First-principles data

[the Wannier-Mott model (on r2SCAN's masses and permittivity)] SrZnOTe [P63mc] (remark: by the Wannier-Mott model): theoretical binding energy of the exciton that the optical gap counts = 0.06 eV
[the Wannier-Mott model (on r2SCAN's masses and permittivity)] silver zinc tin sulfide Ag2ZnSnS4 [I-4] (remark: by the Wannier-Mott model): theoretical binding energy of the exciton that the optical gap counts = 0.03 eV